We ran DFT (PBEsol) on GaAl7N8 (Cm) (at 7.5 GPa) and found that its longest Al bond length in the first coordination shell is 1.888 angstrom and its relative volume change is -3.433 %. When CdAl2Se2Te2 (C2) (+1.5% biaxial strain in the (001) plane) is calculated with DFT (PBEsol), the longest Al bond length in the first coordination shell is 2.633 angstrom and the perpendicular strain ε$_{⊥}$ along the (001) normal is -0.988 %.